At the r2SCAN level, BaSiTe3 (P-1) shows a cell volume per atom of 38 Å3/atom.